## tetragonal HfNb3Zn in #99, spin-orbit: if heavy
Eliashberg theory (on r2SCAN's linear response, with PBEsol's spin-orbit correction) results
superconducting temperature by isotropic Eliashberg theory: 7.5 K
superconducting temperature by anisotropic Eliashberg theory in r2SCAN, with any correction for spin-orbit coupling: 7.8 K
electron-phonon coupling λ: 0.91
logarithmic mean energy of the phonons that couple in r2SCAN, with any correction for spin-orbit coupling: 13.3 meV
Sommerfeld coefficient γ in r2SCAN, with any correction for spin-orbit coupling: 20.53 mJ/(mol K²)
London penetration depth without defects in r2SCAN, with any correction for spin-orbit coupling: 57 nm

## hexagonal NaNb3O5F6 in #182
r2SCANh results
electronic permittivity: 3.15
lowest optical vibration at Γ: 31 cm⁻¹
highest vibration at Γ, with the longitudinal shift: 897 cm⁻¹

## trigonal NbMo2Tc3 in #164
r2SCAN+rVV10 results
formation energy: -0.08 eV/atom

## rhombohedral ScTi6B4N5 in #160
linear response in r2SCAN results
electron-phonon coupling λ in r2SCAN: 0.49

## hexagonal Mg2IrSn in #194, (0001) facet
r²SCAN results
work function: 3.08 eV

## rhombohedral BaZrCl6 in #148
r2SCAN+rVV10 results
formation energy: -2.46 eV/atom

## orthorhombic Ca2BiVO6 in #36
r2SCAN's bands fitted to HSE06's (with spin-orbit coupling) results
band gap of the bands used, in HSE06 with spin-orbit coupling: 4.03 eV

## monoclinic AuO in #15
r²SCAN results
bulk modulus: 76 GPa

## rhombohedral Bi2GaAsTe6 in #146, temperature: 300
r2SCAN+rVV10 results
lattice thermal conductivity in its best direction at 300 K by the Boltzmann equation in r2SCAN: 1.96 W/(m K)
mean lattice thermal conductivity with one isotope of each element at 300 K by the Boltzmann equation in r2SCAN: 1.51 W/(m K)
share of the heat-carrying phonons' scattering that is by four-phonon collisions at 300 K by the Boltzmann equation in r2SCAN: 8.3 %
free path beyond which half of the heat is carried at 300 K by the Boltzmann equation in r2SCAN: 39.7 nm
lattice thermal conductivity along a at 300 K by the Boltzmann equation in r2SCAN: 1.96 W/(m K)
lattice thermal conductivity along b at 300 K by the Boltzmann equation in r2SCAN: 1.96 W/(m K)

## Li2NiSi2 in I41/amd
a learned potential, on a structure that the potential relaxed and DFT didn't results
volume by a learned potential, on a structure that it relaxed and DFT didn't: 13.03 Å³ per atom
formation energy by a learned potential, on a structure that it relaxed and DFT didn't: -0.267 eV per atom
energy above rivals by a learned potential, on a structure that it relaxed and DFT didn't: 90 meV per atom

## Cd2Ge2AsP3 in C2, start: HSE06
G₀W₀@HSE06 (with r2SCAN's spin-orbit coupling added) results
least direct gap by G0W0 from HSE06 with spin-orbit coupling: 1.49 eV
excess of the least direct gap over the band gap by G0W0 from HSE06 with spin-orbit coupling: 0.00 eV

## zincblende MgSe in #216, temperature: 300
r2SCAN+rVV10 results
lattice thermal conductivity in its best direction at 300 K by the Boltzmann equation in r2SCAN: 25.37 W/(m K)
mean lattice thermal conductivity with one isotope of each element at 300 K by the Boltzmann equation in r2SCAN: 27.91 W/(m K)
share of the heat-carrying phonons' scattering that is by four-phonon collisions at 300 K by the Boltzmann equation in r2SCAN: 16.4 %
free path beyond which half of the heat is carried at 300 K by the Boltzmann equation in r2SCAN: 84.4 nm
lattice thermal conductivity along a at 300 K by the Boltzmann equation in r2SCAN: 25.37 W/(m K)
lattice thermal conductivity along b at 300 K by the Boltzmann equation in r2SCAN: 25.37 W/(m K)

## orthorhombic Ba2CuTeO6 in #36, temperature: 300, mass of: Te, mass: 183.8
Boltzmann equation in the hybrid HSE06, with Te's mass set to 183.8 results
mean width of the phonons, as a share of their frequency, at 300 K by the Boltzmann equation in HSE06, with one element's mass changed: 2.93 %
share of the lattice thermal conductivity that is tunnelling between modes at 300 K by the Boltzmann equation in HSE06, with one element's mass changed: 15.07 %
share of the heat-carrying phonons' scattering that is by four-phonon collisions at 300 K by the Boltzmann equation in HSE06, with one element's mass changed: 9.8 %
free path beyond which half of the heat is carried at 300 K by the Boltzmann equation in HSE06, with one element's mass changed: 16.8 nm

## hexagonal Y5As3 in #193
r²SCAN results
bulk modulus: 80 GPa

## HgAl2SnAs4 in I-42m
HSE results
volume: 25.4 Å³/atom

## monoclinic Bi4Ti3O12 in #7
r2SCAN+U results
bulk modulus: 85 GPa

## hexagonal TlSbO3 in #182
r2SCAN+rVV10 results
shear modulus: 26 GPa
Young's modulus: 64 GPa

## monoclinic Hf2Rh5PtB in #8
r²SCAN results
bulk modulus: 234 GPa

## c-Zr3N4 in I-43d
Meep, on r2SCAN with the gap of HSE06 results
wire-grid extinction ratio at 248 nm: 46.0 dB
wire-grid transmittance at 248 nm: 32 %

## tetragonal BaSiBr in #82
r²SCAN results
shear modulus: 6 GPa
Young's modulus: 14 GPa

## ZrBeB in P-6m2
r²SCAN results
formation energy: -0.63 eV/atom

## monoclinic P2O5 in #15
PBE0 results
calculated least direct gap: 7.67 eV
density: 3.57 g/cm³
energy above competing phases: 64 meV/atom
expt.: P2O5 (H-form, R3c): density 2.3 g/cm³

## VSbO4 in P21/m
HSE results
calculated least direct gap: 3.40 eV
calculated band gap with spin-orbit coupling: 3.11 eV

## trigonal AlGeO3 in #162
r2SCAN0 results
formation energy: -2.52 eV/atom